When oxygen-site bromine (BrO) in baddeleyite-type HfO2 (at the O site with 3 Hf neighbors (average distance 2.08 Å), spin moment 1 μB in the +4 charge state and 0 μB in the +3 charge state) is calculated with HSE06 (remark: it has rearranged away from the named sites; one charge is never the lowest (negative U); the host also self-traps holes; such barriers missed their lab check, and real ones can be far lower), the ΔEb for hole capture, q = +3 (classical, from potential energy curves along the configuration coordinate) is 0.24 eV.
We ran r2SCAN on interstitial N in W [Im-3m] (most stable site, N next to 6 W) (remark: rough, from a coarse k-mesh) and found that its defect relaxation volume is 7.5 Å³.
We ran rev-vdW-DF2 on the band of the bend of OH bonded to Si (the higher in wavenumber of 2 such; one mode per cell) at the reacting site after the step O-H* + SiH3(NiPr2) → O-SiH3* + HNiPr2 on α-cristobalite SiO2(101) surface with 4.9 single silanol groups per nm² (cell covering 1.6 square nanometres) (remark: such values missed their lab check in r2SCAN+rVV10; the product may have lower forms; less sure, as it couples to atoms that were held) and found that its ω_harm is 890 1/cm.
When oxygen vacancy, low-density amorphous InGaZnO4, 5.53 g/cc (168-atom model no. 8, EF = E_CBM, chemical potential from ½O2) is calculated with HISS (remark: a learned potential made the glass; not checked against measurements), the formation plus migration energy for long-range diffusion, from the lowest-energy site, charge state +2 is 5.11 eV.
When Mg substituting for Al at the Σ3 (112)[1-10] symmetric tilt grain boundary in CsCl-type RuAl (with 4.59 solute atoms per square nanometre) is calculated with r2SCAN + Landauer transport (remark: this method missed its lab check on pure metals' clean boundaries; may not be converged), the solute-induced increase in specific grain boundary resistance is 0.106 fΩ m², the area-normalized resistance is 0.761 fΩ m², the electron reflection coefficient R (mean) is 51.0 % and the ballistic Landauer conductance per unit area is 0.6700 ×10¹⁵ S/m².
When NMe3 adsorbed on a free monolayer of MoS2 (associative (non-dissociative) adsorption at 0.72 nm⁻²) is calculated with r2SCAN+rVV10 (remark: not checked against measurements), the adsorption energy E_ads (negative = exothermic) is -0.48 eV.
We ran LAK + Landauer transport on the bcc Mo(110)/Mo(110) interface with 12.5 × 10¹⁴ C atoms/cm² between the two sides (stack given from the bottom upwards, close-packed rows aligned) (remark: the same calculation in r2SCAN missed its lab check on sharp joins of pure metals; an idealized interface; a lower structure may exist) and found that its area-normalized resistance is 1.49 fΩ m², its electron reflection coefficient R (mean) is 62.4 % and its ballistic Landauer conductance per unit area is 0.4195 ×10¹⁵ S/m².
We ran harmonic transition-state theory on r2SCAN+rVV10//rev-vdW-DF2 on the reaction HF* + O* → OH* + F* on Al-terminated θ-CuAl2(001) (remark: the same calculation in rev-vdW-DF2 missed its lab check on barriers; a lower minimum lies just before the saddle) and found that its log10 of the site-normalized forward rate constant in s⁻¹ at unit coverages, 200 °C is 5.1, its log10 of the site-normalized forward rate constant in s⁻¹ at unit coverages, 300 °C is 6.3 and its log10 of the site-normalized forward rate constant in s⁻¹ at unit coverages, 400 °C is 7.1.